First-principles data

crystal, symmetry, method, theoretical band gap [eV]
lead molybdenum oxide PbMo6O12, R-3, r2SCAN, 1.28